Q: What does HSE06 give for triclinic ZnAl2S2TeSe (P1, #1) (using the ZnGa2S2TeSe cell parameters)?
A: The mean NN distance is 2.353 Å and the Al-site bond length averaged over the 4 nearest neighbours is 2.389 Å.

Task: estimate the PBEsol result for hexagonal LuZnGe (P6_3/mmc, #194) (using the LaZnGe cell parameters).
Answer: mean NN distance 2.716 Å and Lu-site bond length averaged over the 12 nearest neighbours 3.262 Å

Q: What does PBEsol give for orthorhombic V2SiGe (Pmc2_1, #26) (using the Ti2SiGe cell parameters)?
A: The mean NN distance is 2.527 Å and the V-site bond length averaged over the 7 nearest neighbours is 2.630 Å.

Q: What does r²SCAN+D3(BJ) give for trigonal Hf2ZrSe3Te3 (P3m1, #156) (using the Hf2TiSe3Te3 cell parameters)?
A: The mean NN distance is 2.752 Å and the Zr-site bond length averaged over the 6 nearest neighbours is 2.869 Å.

Q: What does r2SCAN give for rhombohedral NaFeO2 (R-3m, #166) (using the NaCoO2 cell parameters)?
A: The mean NN distance is 2.054 Å and the Fe-site bond length averaged over the 6 nearest neighbours is 1.998 Å.

Q: What does r2SCAN give for tetragonal AgCu2GaTe4 (I-42m, #121) (biaxially strained by +2% in the (001) plane, cell otherwise fixed)?
A: The mean NN distance is 2.621 Å, the d_min(Te–first shell) is 2.589 Å and the maximum distance from Te to its first-shell neighbors is 2.770 Å.

Task: estimate the r2SCAN result for tetragonal YZr4O10 (I4/m, #87) (+3% shear, axes [110] and [001]).
Answer: mean NN distance 2.196 Å, d_min(Zr–first shell) 2.177 Å and maximum distance from Zr to its first-shell neighbors 2.261 Å

Q: What does r²SCAN+D3(BJ) give for In2Ga4Te3S3 (Cm) (+4.5% shear strain between [010] and [001])?
A: The mean NN distance is 2.482 Å, the d_min(Ga–first shell) is 2.318 Å and the maximum distance from Ga to its first-shell neighbors is 2.703 Å.